{"formula": "rhombohedral lanthanum tungsten nitride", "case": "temperature: 300 K", "xc": "r2SCAN", "lattice thermal conductivity [W/(m K)]": 7.5, "isotopically pure lattice thermal conductivity [W/(m K)]": 7.5, "lattice thermal conductivity in 100 nm grains [W/(m K)]": 5.7, "lattice thermal diffusivity [mm²/s]": 3.1, "isochoric heat capacity [MJ/(m³ K)]": 2.45, "heat capacity weighted anharmonic linewidth percent of frequency": 1.8}